[HSE06 on r2SCAN geometries] amorphous indium gallium zinc oxide with an atomic ratio of In:Ga:Zn = 5:1:6, Zn atom (bonded to 4 O at 1.91 to 1.99 Å) (the lower in coupling of 2 such), defect-free, quenched sample 2 (remark: such values missed their lab check; a learned potential made the glass): C_Q (e²qQ/h) of ⁶⁷Zn = -15.3 MHz
[r2SCAN+rVV10 on rescaled r2SCAN geometries] Ti2AlN (space group P63/mmc), one H atom captured by the Ti monovacancy, H next to 1 Al and 2 Ti, including the vacancy's formation, H taken from H2 gas, removed Ti referred to the pure element (remark: not checked against measurements): E_sol (no ZPE) = 3.39 eV, ZPE-corrected solution energy (ZPE from r2SCAN) = 3.48 eV